crystal; system; theory; remark; isotropic ¹¹⁵In hyperfine coupling a [MHz]; axial ¹¹⁵In hyperfine coupling b (A∥ = a + 2b) [MHz]
bixbyite In₂O₃; Zr–F complex (Zr_In–Fᵢ), charge +1, spin 1/2, on the In site with 6 O at a mean 2.19 Å, about C1 symmetry, nucleus: In with 6 O at 2.11 to 2.22 Å, 4.67 Å from the atom with the most spin; r2SCAN on HSE06 geometries; "a lower, rearranged state exists; the isotropic part lacks core polarization"; -24.2; 1.25